Simulation summary

compound	system	method	remark	result
hydroxylated α-Al₂O₃(0001) slab with 15.3 bridging OH per nm² of surface	ordered monolayer of the silanetriol C11H26O4Si (O-H* + R-Si(OH)3 → O-Si(OH)2R* + H2O, R = 11-hydroxyundecyl), 1-molecule cell, 5.11 molecules/nm²	BEEF-vdW on rev-vdW-DF2 geometries	this kind of calculation missed its lab check; such changes were mostly too negative; the silanes aren't cross-linked	work function change upon coating (vacuum level shift, no band bending) 1.76 eV
bare monoclinic WO3(001)	ordered monolayer of the phosphonic acid C8H19O3P (R-PO(OH)2 → RPO3H* + H*, R = octyl, H* on a surface anion), 3.69 molecules per nm², 2 per cell	optB88-vdW on rev-vdW-DF2 geometries	this kind of calculation missed its lab check; such changes were mostly too negative; protons moved, so the layer isn't quite the equation's product	work function change upon coating (vacuum level shift, no band bending) -2.07 eV
adsorbate-free Mo(110) surface	ordered monolayer of the phosphonic acid C6H7O3P (R-PO(OH)2 → RPO3H* + ½ H2, R = phenyl), 2-molecule cell, 4.09 molecules/nm²	optB88-vdW on rev-vdW-DF2 geometries	this kind of calculation missed its lab check; such changes were mostly too negative; noisy by about 0.05 eV	work-function modification Δϕ due to the coating -2.64 eV
HfO₂(-111) (monoclinic, clean surface)	ordered monolayer of the phosphonic acid C8H19O3P (R-PO(OH)2 → RPO3H* + H*, R = octyl, H* on a surface anion), 2-molecule cell, 4.58 molecules/nm²	rev-vdW-DF2	this kind of calculation missed its lab check; such changes were mostly too negative; a proton has passed between the heads, so the equation gives their average form	work function change upon coating (vacuum level shift, no band bending) -1.41 eV
adsorbate-free W(110) surface	ordered monolayer of the phosphonic acid C6H7O3P (R-PO(OH)2 → RPO3* + H2, R = phenyl), 1-molecule cell, 3.54 molecules/nm²	BEEF-vdW on rev-vdW-DF2 geometries	this kind of calculation missed its lab check; such changes were mostly too negative	work-function modification Δϕ due to the coating -1.69 eV
adsorbate-free Cu(111) surface	ordered monolayer of the amine C10H6F17N (R-NH2 → RNH2*, R = 1H,1H,2H,2H-perfluorodecyl), 1-molecule cell, 2.6 molecules/nm²	rev-vdW-DF2	this kind of calculation missed its lab check; such changes were mostly too negative	work-function modification Δϕ due to the coating -1.02 eV
hydroxylated (0001) surface of α-quartz SiO₂ (geminal silanols, 9.7 OH/nm²)	ordered monolayer of the silanetriol C6H7F9O3Si (O-H* + R-Si(OH)3 → O-Si(OH)2R* + H2O, R = 1H,1H,2H,2H-perfluorohexyl), 2-molecule cell, 3.25 molecules/nm²	r2SCAN+rVV10 on rev-vdW-DF2 geometries	this kind of calculation missed its lab check; such changes were mostly too negative; the silanes aren't cross-linked	work function change upon coating (vacuum level shift, no band bending) 1.05 eV
adsorbate-free Co(0001) surface	ordered monolayer of the alcohol C4H10O (R-OH → RO* + ½ H2, R = butyl), 1-molecule cell, 4.76 molecules/nm²	rev-vdW-DF2	this kind of calculation missed its lab check; such changes were mostly too negative	work-function modification Δϕ due to the coating -2.09 eV
adsorbate-free Cu₂O(111)	ordered monolayer of the thiol C7H8S (R-SH → RS* + H*, R = benzyl, H* on a surface anion), 3-molecule cell, 4.84 molecules/nm²	r2SCAN+rVV10 on rev-vdW-DF2 geometries	this kind of calculation missed its lab check; such changes were mostly too negative; a non-stoichiometric surface may be more stable; the molecules pull a cation off the surface, and may etch it	work function change upon coating (vacuum level shift, no band bending) -1.55 eV
adsorbate-free Au(111) surface	ordered monolayer of the phosphonic acid C12H27O3P (R-PO(OH)2 → RPO3* + H2, R = dodecyl), 2-molecule cell, 3.92 molecules/nm²	r2SCAN+rVV10 on rev-vdW-DF2 geometries	this kind of calculation missed its lab check; such changes were mostly too negative; without the herringbone reconstruction	work-function modification Δϕ due to the coating 0.29 eV
adsorbate-free anatase TiO₂(101)	ordered monolayer of the amine C6H7N (R-NH2 → RNH2*, R = phenyl), 2-molecule cell, 3.45 molecules/nm²	optB88-vdW on rev-vdW-DF2 geometries	this kind of calculation missed its lab check; such changes were mostly too negative	work function change upon coating (vacuum level shift, no band bending) -1.77 eV
bare TiN(100)	ordered monolayer of the amine C8H19N (R-NH2 → RNH2*, R = octyl), 3.2 molecules per nm², 2 per cell	rev-vdW-DF2	this kind of calculation missed its lab check; such changes were mostly too negative	work-function modification Δϕ due to the coating -1.44 eV